Calculated properties

- BiLiO2 (R-3m): MACE-MPA-0 (machine-learned potential) formation energy per atom -1.47 eV atom⁻¹
- NiCoP2 (P4/mmm): PBE (remark: doubtful: it includes the strain energy of another functional's geometry) formation energy per atom -0.01 eV atom⁻¹
- GaSc5LaN7 (Cm): PET-OMat-S+D3(BJ) (machine-learned potential) formation energy per atom -1.66 eV atom⁻¹
- MoSi4C5 (P3m1): WC (remark: doubtful: it includes the strain energy of another functional's geometry) formation energy per atom -0.04 eV atom⁻¹
- Sn3WSTe7 (Pm): rev-vdW-DF2 formation energy per atom -0.10 eV atom⁻¹
- ReMo3S5Te3 (P3m1): rev-vdW-DF2 formation energy per atom -0.58 eV atom⁻¹
- W2SSe3 (P-3m1): PBE+D3(BJ) formation energy per atom -0.64 eV atom⁻¹
- ordered Ta0.25Nb0.75S2 (P2/m): r²SCAN+D3(BJ)-ATM (remark: doubtful: it includes the strain energy of another functional's geometry) formation energy per atom -1.15 eV atom⁻¹
- SnZrSe4 (P2/m): r²SCAN+rVV10 (remark: doubtful: it includes the strain energy of another functional's geometry) formation energy per atom -0.94 eV atom⁻¹
- MnGe (P213): PBE (remark: doubtful: it includes the strain energy of another functional's geometry) formation energy per atom -0.11 eV atom⁻¹
- AlGaIn2Sb4 (Pmm2): LDA (remark: doubtful: it includes the strain energy of another functional's geometry) formation energy per atom -0.08 eV atom⁻¹
- MgCu2-type Al2Sr (Fd-3m): PET-OMat-S (machine-learned potential) formation energy per atom -0.27 eV atom⁻¹
- SnGeSeTe (R3m): rev-vdW-DF2 formation energy per atom -0.28 eV atom⁻¹
- MgTeO4 (Cmcm): MACE-MPA-0 (machine-learned potential) formation energy per atom -1.64 eV atom⁻¹
- RuTa (P4/mmm), started as Cmmm: TPSS (remark: doubtful: it includes the strain energy of another functional's geometry) formation energy per atom -0.30 eV atom⁻¹
- TiLaO3 (I4/mcm): PBE formation energy per atom -3.19 eV atom⁻¹